Computed values

crystal, space group, method, unscreened free-carrier plasma energy ħω_p [eV], lowest of the three principal unscreened plasma energies [eV], energy of the lowest plasmon mode [eV], LSPR quality factor −ε′/ε″ (λ = 633 nm), solar-weighted absorptance of an optically thick sample [%], luminous transmittance T_lum for a 10 nm thin film [%]
La2Ag2Au, Amm2, r2SCAN meta-GGA, 3.69, 3.55, 10.66, 0.81, 37, 43
BaMgIn6, P4/mmm, r2SCAN meta-GGA, 4.44, 3.20, 10.64, 0.27, 31, 19